First-principles data

- iridium ditelluride (Pa-3, cubic): PBE+D3(BJ) DOS near EF (about ±0.4 eV) 0.654 states/eV per atom
- VW2NbS8 (Pmm2, orthorhombic), -1.6% biaxial strain in the (010) plane: PBE+D3(BJ) DOS near EF (about ±0.4 eV) 0.346 states/eV per atom, electron spin polarization in an energy window around EF -7.85 %, maximum spin magnetic moment on a single atom 0.491 μB, strain energy 7.406 meV per atom, mean in-plane normal stress in the tension-positive convention -4.368 GPa
- TaSi7C8 (R3m, rhombohedral): GGA-PBEsol (remark: doubtful) DOS near EF (about ±0.4 eV) 0.171 states/eV per atom
- W3MoSe2Te6 (Pm, monoclinic), +1% biaxial strain in the (001) plane: r²SCAN DOS near EF (about ±0.4 eV) 0.257 states/eV per atom
- TaWMo2Se8 (Pmm2, orthorhombic), +1.5% biaxial strain in the (010) plane: GFN1-xTB (tight binding) DOS near EF (about ±0.4 eV) 0.299 states/eV per atom, strain energy 4.610 meV per atom, mean in-plane normal stress in the tension-positive convention 2.481 GPa
- WSnS4 (P-3m1, trigonal), on the lattice of WReS4: PBE+D3(BJ) DOS near EF (about ±0.4 eV) 0.242 states/eV per atom
- Pt4CuAl10 (I4/mmm, tetragonal), -2.4% uniaxial strain along [110]: GGA-PBE DOS near EF (about ±0.4 eV) 0.367 states/eV per atom, strain energy 2.985 meV per atom, uniaxial stress (tension positive) -2.436 GPa
- W3SnS5Se3 (P3m1, trigonal), -4.5% uniaxial strain along [11-20]: DFT-LDA DOS near EF (about ±0.4 eV) 0.167 states/eV per atom
- FeB-type TiSi (Pnma): PBE+SOC DOS near EF (about ±0.4 eV) 0.400 states/eV per atom
- Co3NiSi8 (Pmmm, orthorhombic), +1% biaxial strain in the (001) plane: GGA-PBEsol (remark: doubtful: the average over energy may be far from the value at the Fermi level itself, and can even change the other way) DOS near EF (about ±0.4 eV) 0.268 states/eV per atom
- Hf2WTiO8 (Cmm2, orthorhombic), -3.6% uniaxial strain along [001], other dimensions held: optB88-vdW DOS near EF (about ±0.4 eV) 0.367 states/eV per atom, electron spin polarization in an energy window around EF 39.19 %, maximum spin magnetic moment on a single atom 0.867 μB
- TaSi2CGe2 (P3m1): GGA-PBEsol DOS near EF (about ±0.4 eV) 0.392 states/eV per atom